First-principles data

PBE gives Al substituting for Sn in SnSi2CGe2 [P3m1] (1 in 4) (remark: doubtful: it includes the strain energy of another functional's geometry) a ΔE_sub of -0.87 eV. rev-vdW-DF2 gives a sheet of Mo2S3Se [C2/m] (1 layer) (remark: doubtful) an ionization potential (IP) of 5.75 eV. In experiments on Ni2Si (Pnma), the work function is 4.9 eV. revPBE predicts that the (100) face of orthorhombic dinickel silicide (4.9 Å thick film) has a work function Φ of 4.52 eV. WC gives the Au-Ag compound AuAg [#166] a DOS near EF (about ±0.2 eV) of 0.282 states/eV per atom and an average Fermi velocity of 13.23 10⁵ m/s. AM05 predicts that the (010) face of CoNiAlAs (cobalt nickel aluminum arsenide) [#26] (5.7 Å thick film) has a work function Φ of 4.07 eV. rVV10 gives Fe at the Mo position (site 1 of 2) in Mo2 Se1 Te7 V2 [#156] (16.7% Fe substitution) a DOS near EF (about ±0.4 eV) of 0.456 states/eV per atom, a spin polarisation of the electronic states near the Fermi level of 0.70 %, a net μ_spin per cell of 6.963 Bohr magnetons and a maximum site-projected spin moment of 1.458 Bohr magnetons. r²SCAN gives LaAgSb2 (lanthanum silver antimonide) [#129] (remark: doubtful) a DOS near EF (about ±0.4 eV) of 0.238 states/eV per atom. PBEsol predicts that Sn at the Ga position (site 2 of 3) in ordered Ga1.5Al0.5O3 [#146] (substituted fraction x = 1/12) (remark: doubtful) has a ΔE_sub of 2.91 eV.